Within r²SCAN+rVV10, a shorted metal-ferroelectric-metal structure of Pca2_1 Hf0.5Zr0.5O2(001) with W(110) as top and bottom electrodes (8 cation planes thick, ordered alloy, bcc W strained to fit the film, single domain, polarization counted from cubic fluorite, with Sn in place of all the outermost cations at its top interface, polarized away from the top interface) (remark: the same calculation in HSE06 missed its lab check; an interface reacted) is found to have a Φn (P pointing away from the interface) of 2.33 eV, a Schottky barrier for electrons ΦBn (P toward the contact) of 2.11 eV, a hole Schottky barrier height with polarization pointing away from the interface of 2.29 eV and a hole barrier height for polarization directed toward the interface of 2.51 eV.
Within r²SCAN ΔSCF on HSE06 geometries, a Si atom (bonded to 3 O at 1.67 to 1.71 Å; 2.2 Å from the defect's centre; 0.9 Å into the amorphous SiO2 from the interface) at an O vacancy with added 2 H (charge -2; 1.1 Å into the amorphous HfO2 from the interface) in a stack of amorphous SiO2 with an amorphous HfO2 overlayer (remark: atoms' shifts narrowly missed their lab check; one small model of the interface; the frozen core made Si's shifts 12% too large in test molecules) is found to have a ΔBE (Si 2p, same atom, with defect minus without) of -2.00 eV.
Within r²SCAN+rVV10, the reaction Hf-O + HCl → Hf-Cl + H-O of one molecule with one Hf-O bond in Hf2Si2O5N2 with an amorphous structure (at one 2.22 Å bond picked as typical, with the attacked Hf bonded to 4 O and 2 N, and the leaving O to 1 Si and 2 Hf at angles of 93° and 135° to the bond) (remark: a learned potential made the glass; the molecule splits at another bond first) is found to have a theoretical zone-center band gap of the reacted supercell of 3.46 eV.
Within LAK on r²SCAN geometries, a Ga atom (bonded to 4 O; 3.25 Å from the defect) (the higher in coupling of 2 such) at an O vacancy holding two H (charge 0; as two H on metals; the missing O was bonded to 2 Ga and 1 Zn; nearest metals Ga at 2.0 Å, Zn at 2.0 Å, Ga at 2.3 Å, Ga at 3.2 Å and Ga at 3.2 Å) in amorphous ternary oxide containing gallium and zinc in a mole ratio of 2 to 1 (remark: such values missed their lab check; a learned potential made the glass) is found to have a ⁷¹Ga C_Q of 24.6 MHz.